First-principles data

[r2SCAN] MgBeO2 (Pna21): mass density = 3.00 g cm⁻³, energy relative to competing phases = 104 meV per atom
[r2SCAN+rVV10] NaTlGa2Se4 (I422): mass density = 5.82 g cm⁻³, energy relative to competing phases = 9 meV per atom, atomization energy per atom = 3.37 eV per atom
[PBE] CrLa2O6 (Fm-3m): mass density = 6.39 g cm⁻³, energy relative to competing phases = 329 meV per atom, atomization energy per atom = 5.99 eV per atom
[vdW-DF-cx] LuHO (lutetium oxyhydride) (P4/nmm): mass density = 10.79 g cm⁻³, energy relative to competing phases = -38 meV per atom
[r2SCAN+U] Cs3NiO6 (P-1): mass density = 3.91 g cm⁻³, energy relative to competing phases = 20 meV per atom
[r2SCAN+rVV10] Co2NBr (C2): mass density = 5.82 g cm⁻³, energy relative to competing phases = 257 meV per atom, atomization energy per atom = 4.05 eV per atom, N(E_F) = 0.25 per eV per atom
[r2SCAN] half-Heusler CoVSb: mass density = 7.84 g cm⁻³, energy relative to competing phases = 53 meV per atom, atomization energy per atom = 4.16 eV per atom, N(E_F) = 0.96 per eV per atom
[PBE] LuPt2Sb (P63/mmc): mass density = 14.10 g cm⁻³, energy relative to competing phases = 106 meV per atom, atomization energy per atom = 5.38 eV per atom, N(E_F) = 0.66 per eV per atom
[r2SCAN] RhMnP (P4/nmm): mass density = 7.47 g cm⁻³, atomization energy per atom = 4.65 eV per atom, N(E_F) = 0.269 per eV per atom
[r2SCAN+rVV10] Cr3O(SeO3)2F5 (P1): mass density = 4.05 g cm⁻³, energy relative to competing phases = 91 meV per atom, atomization energy per atom = 4.35 eV per atom
[r2SCAN+rVV10] PtRb2Se2 (Immm): mass density = 6.06 g cm⁻³, energy relative to competing phases = -94 meV per atom, atomization energy per atom = 3.69 eV per atom
[r2SCAN+U] MoNiNaF6 (P321): mass density = 4.15 g cm⁻³, energy relative to competing phases = 9 meV per atom